{"formula": "orthorhombic ZnMnTe2(001) surface", "sg": "Pnnm", "case": "8.3 Å thin film", "xc": "DFT-PBE", "workfunction [eV]": 4.60}
{"formula": "monoclinic ZrHf2S6", "sg": "C2/m", "xc": "PBE+D3(BJ)", "lowest Γ-point phonon frequency excluding acoustic modes (imaginary reported as negative) [1/cm]": 54.94}
{"formula": "rhombohedral Ge5SiN8", "sg": "R-3m", "case": "boron atom occupying a germanium lattice site (B_Ge) (4-fold site), 1/10 substitution", "xc": "DFT-PBEsol", "substitution energy E_sub [eV]": 1.94}
{"formula": "hexagonal YLa3", "sg": "P63/mmc", "case": "calcium atom occupying an yttrium lattice site (Ca_Y), 1/6 substitution", "xc": "DFT-PBE", "cell length a [Å]": 7.540, "c-axis lattice parameter [Å]": 6.001, "average of the 12 shortest interatomic distances from the doping site [Å]": 3.794, "lattice volume change on a per-atom basis [%]": 0.835}
{"formula": "monoclinic AuLi2CsS2", "sg": "C2/m", "xc": "mBJ", "directionally averaged hole effective mass (harmonic mean) [m_0]": 2.401}
{"formula": "orthorhombic Pt2GeSi(010) surface", "sg": "Pmc21", "case": "6.0 Å thin film", "xc": "MACE-MPA-0 (machine-learned potential)", "specific surface energy [J/m^2]": 1.46}
{"formula": "NiFeB", "case": "film with its surfaces parallel to the (010) planes, film thickness ca. 8 Å, Miller indices {100} referred to the underlying tetragonal lattice", "xc": "DFT-PBE", "magnetic moment [Bohr magnetons per atom]": 0.81}
{"formula": "rhombohedral NbCrC2", "sg": "R-3m", "case": "neutral oxygen at an interstitial site (O_i), supercell of 28 atoms", "xc": "DFT-PBEsol", "electronic DOS in a window of about ±0.4 eV centered on the Fermi energy [states/eV per atom]": 0.523, "degree of spin polarisation around EF [%]": 26.16, "M_tot per cell [μB]": 9.6, "maximum spin magnetic moment on a single atom [μB]": 1.528}